* intermetallic MnRu3(001) surface (space group No. 59), 9.2-Å-thick slab: TASK D(E) averaged from about 0.2 eV below to about 0.2 eV above EF 0.970 states/eV per atom
* intermetallic MoPt4(110) surface (space group No. 139), 7.7-Å-thick slab: DFT (r2SCAN) D(E) averaged from about 0.2 eV below to about 0.2 eV above EF 1.003 states/eV per atom
* SrAuZnSi2 (strontium gold zinc silicide) (space group No. 119): N12 D(E) averaged from about 0.2 eV below to about 0.2 eV above EF 0.229 states/eV per atom
* intermetallic Ti3CrRu4(110) surface (space group No. 123), 4.3-Å-thick slab: DFT (PBEsol) D(E) averaged from about 0.2 eV below to about 0.2 eV above EF 0.918 states/eV per atom, spin polarization P close to the Fermi level 24.86 %, largest atomic spin magnetic moment 1.560 μB
* intermetallic NiAu2Zn3 (space group No. 123): DFT-LDA D(E) averaged from about 0.2 eV below to about 0.2 eV above EF 0.353 states/eV per atom
* intermetallic Co3PdNi2(101) surface (space group No. 123), 4.9-Å-thick slab: vdW-DF2 D(E) averaged from about 0.2 eV below to about 0.2 eV above EF 1.218 states/eV per atom, spin polarization P close to the Fermi level -76.97 %, largest atomic spin magnetic moment 1.891 μB
* MgLa3Al2 (space group P-3m1), (10-10) surface, 9.3 Å film: DFT (r2SCAN) D(E) averaged from about 0.2 eV below to about 0.2 eV above EF 0.786 states/eV per atom
* intermetallic Pt4NiAg(101) surface (space group No. 123), 10.7-Å-thick slab: DFT (r2SCAN) D(E) averaged from about 0.2 eV below to about 0.2 eV above EF 0.749 states/eV per atom, spin polarization P close to the Fermi level -14.65 %, largest atomic spin magnetic moment 1.246 μB
* Cu3Au-type TiPt3: DFT (PBEsol) D(E) averaged from about 0.2 eV below to about 0.2 eV above EF 0.418 states/eV per atom, avg. Fermi velocity vF 2.608 10⁵ m/s
* intermetallic FeIr2Rh(100) surface (space group No. 139), 7.6-Å-thick slab: DFT-LDA D(E) averaged from about 0.2 eV below to about 0.2 eV above EF 1.288 states/eV per atom, spin polarization P close to the Fermi level -3.75 %, largest atomic spin magnetic moment 2.955 μB
* SrMg5In6, (010) film, about 7 Å thick ({110} on the underlying tetragonal axes): DFT (r2SCAN) D(E) averaged from about 0.2 eV below to about 0.2 eV above EF 0.522 states/eV per atom
* intermetallic Ru2Al3 (space group No. 139): optB88-vdW D(E) averaged from about 0.2 eV below to about 0.2 eV above EF 0.259 states/eV per atom
* CrTiSiN (space group R3m), (11-20) surface, 4.3 Å film: DFT (r2SCAN) D(E) averaged from about 0.2 eV below to about 0.2 eV above EF 0.476 states/eV per atom, spin polarization P close to the Fermi level 30.47 %, largest atomic spin magnetic moment 2.771 μB
* intermetallic Fe2Al(001) surface (space group No. 141), 16.7-Å-thick slab: DFT (r2SCAN) D(E) averaged from about 0.2 eV below to about 0.2 eV above EF 0.528 states/eV per atom, spin polarization P close to the Fermi level -28.66 %, largest atomic spin magnetic moment 2.788 μB
* intermetallic Co2PtNi2Al5(110) surface (space group No. 123), 4.0-Å-thick slab: hybrid DFT (HSE06) D(E) averaged from about 0.2 eV below to about 0.2 eV above EF 0.380 states/eV per atom
* intermetallic YZnGa3(100) surface (space group No. 107), 10.4-Å-thick slab: DFT (r2SCAN) D(E) averaged from about 0.2 eV below to about 0.2 eV above EF 0.250 states/eV per atom
* intermetallic CaAg2Ga(10-10) surface (space group No. 166), 6.5-Å-thick slab: DFT (PBEsol) D(E) averaged from about 0.2 eV below to about 0.2 eV above EF 0.514 states/eV per atom
* intermetallic Au4Cu2Zn3(010) surface (space group No. 12), 5.7-Å-thick slab: HISS (remark: doubtful) D(E) averaged from about 0.2 eV below to about 0.2 eV above EF 0.291 states/eV per atom
* intermetallic Ir4CoAl5 (space group No. 123): DFT-LDA D(E) averaged from about 0.2 eV below to about 0.2 eV above EF 0.245 states/eV per atom, largest atomic spin magnetic moment 0.000 μB
* Rh5Al, (101) film, about 11 Å thick ({331} on the underlying cubic axes): hybrid DFT (HSE06) D(E) averaged from about 0.2 eV below to about 0.2 eV above EF 0.757 states/eV per atom
* Ti3GaC (titanium gallium carbide) (space group No. 12), (110) facet, 5.9-Å-thick slab: DFT (PBEsol) D(E) averaged from about 0.2 eV below to about 0.2 eV above EF 0.776 states/eV per atom
* La2AlSi (space group Amm2), (010) surface, 9.0 Å film: PBEsol+SOC D(E) averaged from about 0.2 eV below to about 0.2 eV above EF 1.030 states/eV per atom
* intermetallic ScPd2In7(100) surface (space group No. 139), 6.8-Å-thick slab: DFT-LDA D(E) averaged from about 0.2 eV below to about 0.2 eV above EF 0.651 states/eV per atom
* LaCoPdP2 (lanthanum cobalt palladium phosphide) (space group No. 129), (110) facet, 6.2-Å-thick slab: DFT (PBEsol) D(E) averaged from about 0.2 eV below to about 0.2 eV above EF 0.713 states/eV per atom